Relaxed structures from a DFT study of these cases:
- a 2-atom Nb cluster on θ-TaN(0001), with a full layer of NH in the places of the next N
- a single Nb adatom on θ-TaN(0001), with a full layer of NH in the places of the next N
- a 3-atom Nb cluster on θ-TaN(0001), with a full layer of NH in the places of the next N
- a 4-atom Nb cluster on θ-TaN(0001), with a full layer of NH in the places of the next N
- a 5-atom Nb cluster on θ-TaN(0001), with a full layer of NH in the places of the next N
- a 6-atom Nb cluster on θ-TaN(0001), with a full layer of NH in the places of the next N

They can include metastable forms and reference structures, such as a clean host or a free molecule. Learned potentials proposed many of the starting structures, and made any amorphous part.

A slab (H12N48Nb4Ta48, net moment 1 μB), relaxed in RPBE with the first 36 atoms held:
112
Lattice="10.1499 0 0 -5.0749 8.79 0 0 0 29.4" pbc="T T F"
Ta 0 0 2
Ta 5.075 0 2
Ta 2.537 1.465 2
Ta 7.612 1.465 2
Ta 0 2.93 2
Ta 5.075 2.93 2
Ta -2.538 4.395 2
Ta 2.537 4.395 2
Ta 0 5.86 2
Ta 5.075 5.86 2
Ta -2.538 7.325 2
Ta 2.537 7.325 2
N 3.383 0 3.44
N 8.458 0 3.44
N 0.846 1.465 3.44
N 5.921 1.465 3.44
N -1.692 2.93 3.44
N 3.383 2.93 3.44
N 0.846 4.395 3.44
N 5.921 4.395 3.44
N -1.692 5.86 3.44
N 3.383 5.86 3.44
N -4.229 7.325 3.44
N 0.846 7.325 3.44
Ta 0 0 4.88
Ta 5.075 0 4.88
Ta 2.537 1.465 4.88
Ta 7.612 1.465 4.88
Ta 0 2.93 4.88
Ta 5.075 2.93 4.88
Ta -2.538 4.395 4.88
Ta 2.537 4.395 4.88
Ta 0 5.86 4.88
Ta 5.075 5.86 4.88
Ta -2.538 7.325 4.88
Ta 2.537 7.325 4.88
N 0.845 1.463 6.339
N 5.92 1.467 6.339
N 3.384 2.932 6.343
N 8.456 2.932 6.339
N 0.848 4.396 6.339
N 5.921 4.395 6.344
N -1.694 5.86 6.343
N 3.383 5.86 6.344
N -4.229 7.325 6.344
N 0.848 7.324 6.339
N -1.694 8.788 6.339
N 3.384 8.788 6.343
Ta 5.075 0 7.801
Ta 2.537 1.465 7.807
Ta 7.612 1.465 7.807
Ta 0 2.93 7.801
Ta 5.074 2.932 7.817
Ta -2.539 4.397 7.817
Ta 2.539 4.396 7.817
Ta 0 5.86 7.807
Ta 5.075 5.86 7.807
Ta -2.539 7.323 7.817
Ta 2.539 7.324 7.817
Ta 5.074 8.788 7.817
N 0.844 1.45 9.244
N 5.919 1.48 9.244
N 8.446 2.938 9.244
N 0.859 4.401 9.244
N 0.859 7.319 9.244
N -1.704 8.782 9.244
N 3.386 2.935 9.264
N 5.915 4.404 9.258
N -1.697 5.86 9.264
N 3.393 5.86 9.258
N 5.915 7.316 9.258
N 3.386 8.785 9.264
Ta 5.075 0 10.688
Ta 2.541 1.471 10.705
Ta 7.615 1.459 10.705
Ta 0 2.93 10.688
Ta -0.007 5.86 10.705
Ta 5.075 5.86 10.703
Ta 0.013 0.009 10.771
Ta 5.088 2.921 10.771
Ta 2.523 4.402 10.771
Ta 7.613 4.379 10.771
Ta -2.537 7.341 10.771
Ta 2.523 7.318 10.771
N 3.429 0.032 11.972
N 5.925 1.409 11.972
N 0.85 1.521 11.972
N -1.646 2.898 11.972
N 0.795 4.371 11.972
N 0.795 7.349 11.972
N 8.431 0.047 12.126
N 3.356 2.883 12.126
N -1.637 5.86 12.126
N 6.144 4.007 12.465
N 2.934 5.86 12.466
N -4.005 7.713 12.465
H 8.119 0.587 12.949
H 3.044 2.342 12.948
H -1.013 5.86 12.948
H 3.522 0.027 12.987
H 5.875 1.332 12.987
H 0.799 1.598 12.987
H -1.553 2.903 12.987
H 0.753 4.288 12.987
H 0.753 7.432 12.987
H 6.554 3.298 13.112
H 2.115 5.86 13.113
H -3.596 8.422 13.112
Nb 4.27 4.468 13.278
Nb 6.683 5.86 13.278
Nb 4.271 7.252 13.278
Nb 5.074 5.86 15.376

A slab (H12N48Nb5Ta48), relaxed in PBEsol with the first 36 atoms held:
113
Lattice="10.1499 0 0 -5.0749 8.79 0 0 0 29.4" pbc="T T F"
Ta 0 0 2
Ta 5.075 0 2
Ta 2.537 1.465 2
Ta 7.612 1.465 2
Ta 0 2.93 2
Ta 5.075 2.93 2
Ta -2.538 4.395 2
Ta 2.537 4.395 2
Ta 0 5.86 2
Ta 5.075 5.86 2
Ta -2.538 7.325 2
Ta 2.537 7.325 2
N 3.383 0 3.44
N 8.458 0 3.44
N 0.846 1.465 3.44
N 5.921 1.465 3.44
N -1.692 2.93 3.44
N 3.383 2.93 3.44
N 0.846 4.395 3.44
N 5.921 4.395 3.44
N -1.692 5.86 3.44
N 3.383 5.86 3.44
N -4.229 7.325 3.44
N 0.846 7.325 3.44
Ta 0 0 4.88
Ta 5.075 0 4.88
Ta 2.537 1.465 4.88
Ta 7.612 1.465 4.88
Ta 0 2.93 4.88
Ta 5.075 2.93 4.88
Ta -2.538 4.395 4.88
Ta 2.537 4.395 4.88
Ta 0 5.86 4.88
Ta 5.075 5.86 4.88
Ta -2.538 7.325 4.88
Ta 2.537 7.325 4.88
N 8.457 0.001 6.314
N 0.847 1.465 6.313
N 5.921 1.466 6.313
N 3.385 2.93 6.314
N 8.457 2.93 6.315
N 0.844 4.394 6.312
N 5.921 4.394 6.316
N -1.694 5.856 6.315
N 3.383 5.861 6.313
N 0.844 7.324 6.312
N 5.921 7.324 6.311
N -1.692 8.788 6.312
Ta 5.074 0 7.744
Ta 0.001 0.001 7.754
Ta 2.542 1.464 7.755
Ta 7.612 1.467 7.756
Ta 0 2.929 7.755
Ta 5.076 2.931 7.757
Ta 2.538 4.396 7.754
Ta 7.611 4.393 7.764
Ta -0.003 5.857 7.754
Ta 5.074 5.86 7.755
Ta -2.538 7.321 7.753
Ta 2.534 7.328 7.756
N 8.458 0.008 9.174
N 0.864 1.465 9.173
N 5.922 1.468 9.158
N 3.391 2.934 9.173
N 8.455 2.925 9.177
N 0.844 4.399 9.169
N 5.918 4.391 9.179
N -1.696 5.851 9.171
N 3.374 5.876 9.174
N -4.225 7.325 9.169
N 0.837 7.32 9.155
N -1.693 8.781 9.153
Ta 2.523 1.469 10.633
Ta 7.637 1.467 10.626
Ta 0.012 2.928 10.611
Ta 5.068 2.955 10.632
Ta -2.527 4.414 10.649
Ta 2.529 4.401 10.602
Ta 0.002 5.845 10.628
Ta 5.066 5.869 10.612
Ta -2.553 7.318 10.625
Ta 2.546 7.315 10.636
Ta -5.066 8.787 10.601
Ta -0.01 8.779 10.579
N 8.458 0.001 11.944
N 0.825 1.457 11.862
N 5.91 1.452 11.919
N 3.381 2.935 11.944
N 0.856 4.378 11.859
N 3.387 5.838 11.862
N 0.836 7.298 11.911
N 5.901 7.326 11.859
N -1.715 8.759 11.902
N -1.659 2.932 11.969
N 5.916 4.421 11.962
N -1.683 5.877 11.977
H 9.126 0.116 12.73
H 3.164 3.562 12.744
H -1.02 2.861 12.787
H 5.564 4.927 12.796
H 0.873 1.452 12.885
H 0.865 4.411 12.882
H -1.925 5.458 12.909
H 3.361 5.878 12.884
H -4.22 7.351 12.881
Nb -0.738 7.505 13.13
Nb 4.249 1.411 13.236
Nb 6.748 2.853 13.236
Nb 6.718 0.015 13.261
H 3.999 0.222 14.705
H 0.732 7.997 14.729
H 6.65 3.115 15.117
Nb 5.83 1.363 15.213

A slab (H12N48Nb5Ta48), relaxed in PBEsol with the first 36 atoms held:
113
Lattice="10.1499 0 0 -5.0749 8.79 0 0 0 29.4" pbc="T T F"
Ta 0 0 2
Ta 5.075 0 2
Ta 2.537 1.465 2
Ta 7.612 1.465 2
Ta 0 2.93 2
Ta 5.075 2.93 2
Ta -2.538 4.395 2
Ta 2.537 4.395 2
Ta 0 5.86 2
Ta 5.075 5.86 2
Ta -2.538 7.325 2
Ta 2.537 7.325 2
N 3.383 0 3.44
N 8.458 0 3.44
N 0.846 1.465 3.44
N 5.921 1.465 3.44
N -1.692 2.93 3.44
N 3.383 2.93 3.44
N 0.846 4.395 3.44
N 5.921 4.395 3.44
N -1.692 5.86 3.44
N 3.383 5.86 3.44
N -4.229 7.325 3.44
N 0.846 7.325 3.44
Ta 0 0 4.88
Ta 5.075 0 4.88
Ta 2.537 1.465 4.88
Ta 7.612 1.465 4.88
Ta 0 2.93 4.88
Ta 5.075 2.93 4.88
Ta -2.538 4.395 4.88
Ta 2.537 4.395 4.88
Ta 0 5.86 4.88
Ta 5.075 5.86 4.88
Ta -2.538 7.325 4.88
Ta 2.537 7.325 4.88
N 3.382 0 6.313
N 0.843 1.464 6.316
N 5.92 1.465 6.313
N -1.69 2.93 6.314
N 3.382 2.929 6.314
N 0.846 4.393 6.316
N 5.92 4.396 6.315
N -1.692 5.86 6.314
N 3.384 5.859 6.315
N 0.846 7.324 6.314
N 5.918 7.326 6.316
N 3.385 8.789 6.315
Ta 5.074 -0.001 7.756
Ta 10.147 0 7.759
Ta 2.534 1.464 7.753
Ta 7.614 1.467 7.751
Ta -0.001 2.929 7.758
Ta 5.074 2.93 7.757
Ta -2.539 4.399 7.753
Ta 2.536 4.391 7.755
Ta 0.001 5.86 7.758
Ta 5.074 5.861 7.757
Ta -2.541 7.326 7.752
Ta 2.539 7.321 7.754
N 3.378 0 9.169
N 8.458 0.001 9.175
N 0.836 1.453 9.19
N 5.92 1.469 9.169
N -1.687 2.943 9.167
N 3.384 2.924 9.172
N 0.846 4.39 9.177
N 5.921 4.399 9.174
N 3.389 5.846 9.17
N -1.69 5.866 9.17
N 0.846 7.321 9.173
N 5.91 7.336 9.189
Ta 5.07 0 10.622
Ta 2.549 1.466 10.607
Ta 7.606 1.465 10.595
Ta 0.012 2.917 10.629
Ta 5.081 2.912 10.632
Ta 2.533 4.389 10.618
Ta 7.609 4.399 10.613
Ta 0.008 5.877 10.636
Ta 5.087 5.874 10.627
Ta -2.526 7.324 10.601
Ta 2.528 7.326 10.607
Ta 10.143 0.007 10.656
N 5.93 1.45 11.86
N 3.384 2.923 11.912
N 8.412 2.903 11.9
N 0.834 4.4 11.938
N 5.911 4.384 11.927
N -1.694 5.868 11.911
N 3.35 5.866 11.914
N 0.852 7.339 11.861
N -1.708 8.789 11.881
N 3.338 8.762 11.974
N 0.804 1.455 12.13
N 5.889 7.328 12.105
H 1.772 1.182 12.506
H -3.304 7.645 12.486
H 6.58 4.512 12.748
H 7.778 0.276 12.756
H 1.496 4.269 12.759
H 3.25 6.501 12.78
H 5.931 1.502 12.882
H 8.408 2.328 12.854
H 3.191 2.667 12.905
H -1.907 6.142 12.898
H 0.877 7.324 12.883
H -1.567 8.786 12.896
Nb -0.756 4.08 13.258
Nb 4.367 4.73 13.287
Nb 4.814 8.77 13.527
Nb 0.349 2.247 14.182
Nb 5.547 6.53 14.165

A slab (H12N48Nb5Ta48, net moment 0.9 μB), relaxed in PBEsol with the first 36 atoms held:
113
Lattice="10.1499 0 0 -5.0749 8.79 0 0 0 29.4" pbc="T T F"
Ta 0 0 2
Ta 5.075 0 2
Ta 2.537 1.465 2
Ta 7.612 1.465 2
Ta 0 2.93 2
Ta 5.075 2.93 2
Ta -2.538 4.395 2
Ta 2.537 4.395 2
Ta 0 5.86 2
Ta 5.075 5.86 2
Ta -2.538 7.325 2
Ta 2.537 7.325 2
N 3.383 0 3.44
N 8.458 0 3.44
N 0.846 1.465 3.44
N 5.921 1.465 3.44
N -1.692 2.93 3.44
N 3.383 2.93 3.44
N 0.846 4.395 3.44
N 5.921 4.395 3.44
N -1.692 5.86 3.44
N 3.383 5.86 3.44
N -4.229 7.325 3.44
N 0.846 7.325 3.44
Ta 0 0 4.88
Ta 5.075 0 4.88
Ta 2.537 1.465 4.88
Ta 7.612 1.465 4.88
Ta 0 2.93 4.88
Ta 5.075 2.93 4.88
Ta -2.538 4.395 4.88
Ta 2.537 4.395 4.88
Ta 0 5.86 4.88
Ta 5.075 5.86 4.88
Ta -2.538 7.325 4.88
Ta 2.537 7.325 4.88
N 3.383 0 6.314
N 8.46 -0.001 6.316
N 0.843 1.464 6.317
N 5.92 1.465 6.314
N -1.69 2.931 6.315
N 3.382 2.931 6.316
N 0.846 4.394 6.319
N 5.919 4.397 6.315
N -1.69 5.861 6.315
N 3.384 5.859 6.318
N 0.846 7.323 6.317
N 5.918 7.326 6.317
Ta 2.534 1.463 7.75
Ta -2.539 4.4 7.748
Ta 10.147 -0.001 7.756
Ta 7.614 1.467 7.75
Ta 0.001 2.929 7.758
Ta 5.073 2.931 7.755
Ta 2.536 4.393 7.76
Ta 0.003 5.859 7.761
Ta 5.072 5.862 7.758
Ta -2.539 7.325 7.75
Ta 2.539 7.322 7.757
Ta 0.001 8.789 7.755
N 8.462 0 9.176
N 0.834 1.455 9.19
N 5.92 1.471 9.166
N -1.682 2.945 9.159
N 3.383 2.929 9.172
N 0.845 4.385 9.185
N 5.917 4.401 9.169
N 3.388 5.849 9.181
N -1.686 5.864 9.166
N 0.85 7.318 9.18
N 5.912 7.334 9.188
N -1.694 8.787 9.164
Ta 10.136 0.007 10.64
Ta 2.557 1.463 10.593
Ta 7.609 1.48 10.599
Ta 0.011 2.918 10.642
Ta 5.074 2.913 10.626
Ta 2.524 4.39 10.633
Ta 7.603 4.407 10.596
Ta 0.007 5.871 10.65
Ta 5.084 5.88 10.631
Ta -2.518 7.324 10.599
Ta 2.526 7.327 10.62
Ta 0 8.787 10.618
N 5.919 1.45 11.86
N 3.383 2.916 11.892
N 8.387 2.876 11.879
N 5.901 4.377 11.908
N -1.702 5.861 11.914
N 3.365 5.854 11.937
N 0.843 7.334 11.869
N -1.703 8.788 11.878
N 0.786 4.391 12
N 3.34 8.754 12.014
N 0.86 1.408 12.126
N 5.896 7.348 12.126
H 1.845 1.069 12.472
H -3.293 7.703 12.472
H 7.755 0.592 12.552
H 3.206 6.537 12.737
H 1.493 4.329 12.782
H 6.571 4.448 12.752
H 5.896 1.527 12.88
H 3.216 2.693 12.899
H -1.974 6.119 12.903
H 0.864 7.342 12.89
H -1.548 8.783 12.893
Nb -0.985 4.034 13.158
Nb 4.422 4.775 13.353
Nb 9.903 0.002 13.491
Nb 0.642 2.241 14.068
Nb 5.716 6.497 14.155
H -0.719 3.343 14.905

A slab (H12N48Nb5Ta48, net moment 1.1 μB), relaxed in PBEsol with the first 36 atoms held:
113
Lattice="10.1499 0 0 -5.0749 8.79 0 0 0 29.4" pbc="T T F"
Ta 0 0 2
Ta 5.075 0 2
Ta 2.537 1.465 2
Ta 7.612 1.465 2
Ta 0 2.93 2
Ta 5.075 2.93 2
Ta -2.538 4.395 2
Ta 2.537 4.395 2
Ta 0 5.86 2
Ta 5.075 5.86 2
Ta -2.538 7.325 2
Ta 2.537 7.325 2
N 3.383 0 3.44
N 8.458 0 3.44
N 0.846 1.465 3.44
N 5.921 1.465 3.44
N -1.692 2.93 3.44
N 3.383 2.93 3.44
N 0.846 4.395 3.44
N 5.921 4.395 3.44
N -1.692 5.86 3.44
N 3.383 5.86 3.44
N -4.229 7.325 3.44
N 0.846 7.325 3.44
Ta 0 0 4.88
Ta 5.075 0 4.88
Ta 2.537 1.465 4.88
Ta 7.612 1.465 4.88
Ta 0 2.93 4.88
Ta 5.075 2.93 4.88
Ta -2.538 4.395 4.88
Ta 2.537 4.395 4.88
Ta 0 5.86 4.88
Ta 5.075 5.86 4.88
Ta -2.538 7.325 4.88
Ta 2.537 7.325 4.88
N 8.457 0.002 6.316
N 0.847 1.466 6.314
N 5.921 1.466 6.315
N 3.385 2.93 6.316
N 8.457 2.93 6.317
N 0.845 4.394 6.313
N 5.921 4.394 6.317
N -1.694 5.857 6.317
N 3.383 5.862 6.314
N -4.229 7.324 6.313
N 0.845 7.324 6.313
N -1.692 8.789 6.313
Ta 5.074 0 7.745
Ta 0.001 0.001 7.754
Ta 2.542 1.464 7.756
Ta 7.612 1.467 7.757
Ta 0 2.929 7.755
Ta 5.076 2.931 7.757
Ta 2.538 4.396 7.755
Ta 7.611 4.393 7.764
Ta -0.003 5.857 7.754
Ta 5.074 5.86 7.755
Ta -2.539 7.321 7.754
Ta 2.534 7.329 7.757
N 8.458 0.009 9.176
N 0.864 1.466 9.175
N 5.922 1.469 9.161
N 3.391 2.934 9.176
N 8.455 2.925 9.179
N 0.844 4.398 9.17
N 5.918 4.391 9.18
N -1.696 5.852 9.173
N 3.375 5.876 9.175
N -4.226 7.325 9.17
N 0.837 7.32 9.156
N -1.692 8.78 9.155
Ta 2.524 1.468 10.635
Ta 7.639 1.468 10.63
Ta 0.014 2.927 10.612
Ta 5.065 2.955 10.632
Ta -2.526 4.416 10.649
Ta 2.53 4.401 10.603
Ta 0.001 5.844 10.628
Ta 5.065 5.871 10.613
Ta -2.553 7.318 10.627
Ta 2.546 7.315 10.636
Ta -5.066 8.787 10.603
Ta -0.009 8.777 10.581
N 8.459 0.001 11.945
N 0.826 1.456 11.866
N 5.911 1.45 11.924
N 3.382 2.934 11.946
N 0.857 4.379 11.861
N 3.386 5.839 11.865
N 0.832 7.294 11.909
N 5.901 7.327 11.861
N -1.714 8.76 11.905
N -1.663 2.936 11.975
N 5.915 4.421 11.973
N -1.684 5.874 11.978
H 9.119 0.118 12.738
H 3.165 3.556 12.748
H -0.975 2.88 12.752
H 5.531 4.99 12.752
H 0.878 1.449 12.887
H 0.87 4.418 12.883
H -1.924 5.457 12.911
H 3.353 5.88 12.887
H -4.219 7.358 12.883
Nb -0.741 7.504 13.132
Nb 4.25 1.413 13.246
Nb 6.741 2.87 13.211
Nb 6.713 0.002 13.258
H 3.996 0.212 14.706
H 0.724 7.974 14.718
H 6.758 3.042 15.103
Nb 5.841 1.342 15.209

A slab (H12N48Nb5Ta48), relaxed in PBEsol with the first 36 atoms held:
113
Lattice="10.1499 0 0 -5.0749 8.79 0 0 0 29.4" pbc="T T F"
Ta 0 0 2
Ta 5.075 0 2
Ta 2.537 1.465 2
Ta 7.612 1.465 2
Ta 0 2.93 2
Ta 5.075 2.93 2
Ta -2.538 4.395 2
Ta 2.537 4.395 2
Ta 0 5.86 2
Ta 5.075 5.86 2
Ta -2.538 7.325 2
Ta 2.537 7.325 2
N 3.383 0 3.44
N 8.458 0 3.44
N 0.846 1.465 3.44
N 5.921 1.465 3.44
N -1.692 2.93 3.44
N 3.383 2.93 3.44
N 0.846 4.395 3.44
N 5.921 4.395 3.44
N -1.692 5.86 3.44
N 3.383 5.86 3.44
N -4.229 7.325 3.44
N 0.846 7.325 3.44
Ta 0 0 4.88
Ta 5.075 0 4.88
Ta 2.537 1.465 4.88
Ta 7.612 1.465 4.88
Ta 0 2.93 4.88
Ta 5.075 2.93 4.88
Ta -2.538 4.395 4.88
Ta 2.537 4.395 4.88
Ta 0 5.86 4.88
Ta 5.075 5.86 4.88
Ta -2.538 7.325 4.88
Ta 2.537 7.325 4.88
N 3.39 0.002 6.314
N 8.454 0.007 6.315
N 0.845 1.469 6.316
N 5.925 1.462 6.323
N 3.384 2.928 6.312
N 8.458 2.925 6.323
N 0.84 4.39 6.314
N 5.923 4.39 6.311
N -1.69 5.858 6.312
N 3.379 5.859 6.304
N -4.226 7.328 6.304
N 0.842 7.328 6.316
Ta -0.002 0.002 7.746
Ta 2.53 4.39 7.746
Ta 5.075 5.86 7.731
Ta -2.53 7.329 7.745
Ta 2.536 7.327 7.746
Ta 5.081 0.006 7.775
Ta 2.539 1.465 7.755
Ta 7.611 1.468 7.791
Ta -0.009 2.928 7.775
Ta 5.077 2.924 7.755
Ta -2.534 4.39 7.755
Ta -0.001 5.859 7.755
N 5.919 4.398 9.139
N 3.374 5.852 9.137
N -4.218 7.329 9.137
N 3.401 0.009 9.17
N 0.86 1.47 9.176
N 5.925 1.467 9.213
N 3.378 2.933 9.152
N 8.454 2.927 9.213
N 0.829 4.385 9.17
N -1.692 5.866 9.152
N 0.834 7.315 9.176
N 3.389 8.78 9.163
Ta 2.549 1.465 10.629
Ta 5.036 3.006 10.608
Ta 2.518 4.396 10.58
Ta 7.566 4.466 10.608
Ta -0.006 5.85 10.629
Ta 5.059 5.888 10.556
Ta -2.528 7.342 10.58
Ta 2.544 7.286 10.59
Ta -5.045 8.764 10.59
Ta 7.65 1.399 10.739
Ta 0.007 2.865 10.689
Ta 0.052 8.751 10.689
N 3.378 5.839 11.821
N -4.208 7.319 11.821
N 3.458 8.659 11.834
N 0.91 1.402 11.858
N 5.859 4.501 11.871
N 0.868 7.238 11.858
N 3.413 0.001 11.985
N 3.331 2.985 11.95
N 0.83 4.37 11.985
N -1.713 5.932 11.95
N 6.261 0.934 12.372
N 8.748 2.37 12.372
H 5.617 4.921 12.804
H 3.427 5.87 12.842
H 5.89 7.291 12.842
H 0.975 1.394 12.877
H 3.14 3.477 12.858
H 1.35 4.476 12.873
H -2.044 6.344 12.858
H 0.841 7.177 12.877
H -2.015 8.394 12.873
H 3.504 8.581 12.853
H 6.648 0.192 12.981
Nb 4.457 1.638 12.988
H -0.953 1.664 12.981
Nb 6.728 2.996 12.974
Nb -1.109 4.284 12.988
Nb 5.472 3.054 15.386
Nb 7.308 4.113 15.387

A slab (H12N48Nb5Ta48), relaxed in PBEsol with the first 36 atoms held:
113
Lattice="10.1499 0 0 -5.0749 8.79 0 0 0 29.4" pbc="T T F"
Ta 0 0 2
Ta 5.075 0 2
Ta 2.537 1.465 2
Ta 7.612 1.465 2
Ta 0 2.93 2
Ta 5.075 2.93 2
Ta -2.538 4.395 2
Ta 2.537 4.395 2
Ta 0 5.86 2
Ta 5.075 5.86 2
Ta -2.538 7.325 2
Ta 2.537 7.325 2
N 3.383 0 3.44
N 8.458 0 3.44
N 0.846 1.465 3.44
N 5.921 1.465 3.44
N -1.692 2.93 3.44
N 3.383 2.93 3.44
N 0.846 4.395 3.44
N 5.921 4.395 3.44
N -1.692 5.86 3.44
N 3.383 5.86 3.44
N -4.229 7.325 3.44
N 0.846 7.325 3.44
Ta 0 0 4.88
Ta 5.075 0 4.88
Ta 2.537 1.465 4.88
Ta 7.612 1.465 4.88
Ta 0 2.93 4.88
Ta 5.075 2.93 4.88
Ta -2.538 4.395 4.88
Ta 2.537 4.395 4.88
Ta 0 5.86 4.88
Ta 5.075 5.86 4.88
Ta -2.538 7.325 4.88
Ta 2.537 7.325 4.88
N 3.383 0 6.31
N 8.459 0 6.311
N 0.845 1.465 6.311
N 5.921 1.465 6.311
N -1.691 2.928 6.309
N 3.383 2.931 6.311
N 0.846 4.395 6.312
N 5.919 4.395 6.309
N -1.692 5.861 6.309
N 3.384 5.86 6.311
N -4.23 7.325 6.312
N 0.846 7.325 6.31
Ta 7.61 4.392 7.748
Ta 0.005 0 7.761
Ta 5.074 0 7.753
Ta 2.537 1.467 7.755
Ta 7.611 1.461 7.758
Ta -0.002 2.932 7.759
Ta 5.072 2.927 7.758
Ta 2.535 4.399 7.761
Ta -0.001 5.862 7.754
Ta 5.078 5.859 7.759
Ta -2.536 7.325 7.754
Ta 2.54 7.325 7.755
N 0.849 1.473 9.169
N 5.913 1.451 9.174
N 3.371 2.936 9.17
N 8.452 2.922 9.161
N 0.835 4.41 9.175
N 5.917 4.386 9.161
N -1.687 5.869 9.168
N 3.388 5.867 9.169
N -4.212 7.323 9.175
N 0.837 7.328 9.176
N -1.685 8.784 9.176
N 3.394 8.782 9.17
Ta 0.014 0.001 10.628
Ta 5.08 0.009 10.622
Ta 2.527 1.49 10.608
Ta 7.614 1.456 10.625
Ta -0.01 2.935 10.623
Ta 5.066 2.927 10.625
Ta 2.531 4.408 10.628
Ta 7.598 4.37 10.584
Ta 0.002 5.857 10.626
Ta 5.084 5.854 10.624
Ta -2.542 7.325 10.626
Ta 2.564 7.329 10.608
N 8.471 0.002 11.866
N 0.841 1.471 11.867
N 3.379 2.942 11.866
N 8.451 2.926 11.855
N 5.921 4.387 11.855
N 3.39 5.859 11.867
N 5.923 1.47 11.956
N 0.824 4.403 11.954
N -1.703 5.841 11.979
N -4.212 7.31 11.954
N 0.785 7.325 12.026
N -1.662 8.738 12.027
H 2.879 0.759 12.493
H -2.17 5.032 12.529
H 1.755 7.268 12.493
H 8.498 0.036 12.889
H 0.79 1.497 12.889
H 6.183 1.919 12.85
H -1.687 2.958 12.883
H 3.394 2.982 12.889
H 1.081 4.009 12.873
H 5.942 4.413 12.883
H 3.438 5.828 12.889
H 5.468 7.336 12.873
Nb -0.062 8.683 13.505
Nb -0.182 5.978 13.565
Nb -2.345 7.226 13.565
Nb -1.698 5.85 15.754
Nb -0.594 7.763 15.782

A slab (H12N48Nb5Ta48), relaxed in PBEsol with the first 36 atoms held:
113
Lattice="10.1499 0 0 -5.0749 8.79 0 0 0 29.4" pbc="T T F"
Ta 0 0 2
Ta 5.075 0 2
Ta 2.537 1.465 2
Ta 7.612 1.465 2
Ta 0 2.93 2
Ta 5.075 2.93 2
Ta -2.538 4.395 2
Ta 2.537 4.395 2
Ta 0 5.86 2
Ta 5.075 5.86 2
Ta -2.538 7.325 2
Ta 2.537 7.325 2
N 3.383 0 3.44
N 8.458 0 3.44
N 0.846 1.465 3.44
N 5.921 1.465 3.44
N -1.692 2.93 3.44
N 3.383 2.93 3.44
N 0.846 4.395 3.44
N 5.921 4.395 3.44
N -1.692 5.86 3.44
N 3.383 5.86 3.44
N -4.229 7.325 3.44
N 0.846 7.325 3.44
Ta 0 0 4.88
Ta 5.075 0 4.88
Ta 2.537 1.465 4.88
Ta 7.612 1.465 4.88
Ta 0 2.93 4.88
Ta 5.075 2.93 4.88
Ta -2.538 4.395 4.88
Ta 2.537 4.395 4.88
Ta 0 5.86 4.88
Ta 5.075 5.86 4.88
Ta -2.538 7.325 4.88
Ta 2.537 7.325 4.88
N 3.384 0.001 6.313
N 0.848 1.465 6.313
N 5.92 1.466 6.313
N -1.692 2.93 6.31
N 3.382 2.93 6.313
N 0.845 4.394 6.31
N 5.919 4.395 6.311
N -1.693 5.86 6.309
N 3.382 5.861 6.312
N -4.229 7.324 6.31
N 0.846 7.326 6.312
N 3.384 8.788 6.311
Ta 5.076 0.002 7.755
Ta 2.54 1.466 7.762
Ta 7.612 1.463 7.752
Ta 0.001 2.929 7.756
Ta 5.071 2.93 7.757
Ta 2.534 4.396 7.757
Ta 7.609 4.392 7.757
Ta -0.003 5.861 7.753
Ta 5.073 5.862 7.757
Ta -2.535 7.325 7.755
Ta 2.537 7.327 7.758
Ta -5.071 8.788 7.756
N 3.398 0.005 9.175
N 8.464 0.002 9.164
N 0.863 1.463 9.174
N 5.922 1.469 9.156
N 3.379 2.935 9.168
N 8.458 2.915 9.166
N 0.839 4.397 9.161
N 5.906 4.389 9.169
N -1.697 5.852 9.162
N 3.372 5.872 9.17
N -4.223 7.323 9.163
N 0.84 7.335 9.171
Ta 5.093 0.016 10.619
Ta 2.513 1.472 10.645
Ta 7.661 1.457 10.605
Ta -0.002 2.926 10.62
Ta 5.053 2.968 10.623
Ta 2.519 4.41 10.614
Ta 7.609 4.392 10.62
Ta -0.01 5.845 10.604
Ta 5.07 5.863 10.622
Ta -2.545 7.313 10.607
Ta 2.547 7.306 10.635
Ta -5.057 8.786 10.614
N -1.694 5.864 11.848
N 0.821 1.462 11.87
N 5.967 1.556 11.92
N 8.449 2.942 11.878
N 0.832 4.395 11.853
N 5.93 4.411 11.86
N 3.391 5.839 11.867
N -4.227 7.32 11.855
N 0.835 7.266 11.918
N -1.719 8.763 11.914
N 3.369 2.957 11.982
N 3.4 8.781 11.967
H 6.716 2.148 12.437
H 3.065 3.572 12.761
H 0.466 6.889 12.843
H -1.835 8.219 12.816
H 4.016 8.761 12.808
H 0.832 1.477 12.892
H -1.601 2.935 12.897
H 0.802 4.43 12.875
H 5.9 4.413 12.883
H -1.706 5.821 12.871
H 3.379 5.903 12.889
H -4.206 7.29 12.877
Nb 4.303 1.392 13.128
Nb 1.634 8.724 13.191
Nb -0.489 8.39 15.223
Nb 5.728 1.652 15.477
Nb 1.907 8.389 15.739
